DFT results

| Compound | Space group | Functional | Bulk modulus K [GPa] |
|---|---|---|---|
| ternary skutterudite Ge3Ir2S3 | R-3 | r²SCAN+rVV10 | 139 |
| PdPtZn2 | P4/mmm | r2SCAN | 179 |
| AgMg2S4Sc | Cmmm | r²SCAN+rVV10 | 83 |
| Ca2LaAgCu2O6 | P4/mmm | r2SCAN | 127 |
| Br2Sn2Te | R-3m | r²SCAN+rVV10 | 23 |
| TiW6Re3 | R-3m | r2SCAN | 319 |
| Ca2N2Zr | P-3m1 | r2SCAN | 87 |
| Al5Mg | P63/mmc | r2SCAN | 78 |